1. gaseous 1-methoxy-2-methyl-2-propanol (Hmmp), C atom (bonded to 2 H, O and C), isolated molecule: r2SCAN on r2SCAN+rVV10 geometries Q_Bader of C (ground state) 0.51 e, Bader charge of C with the core hole (hole charge included) -0.56 e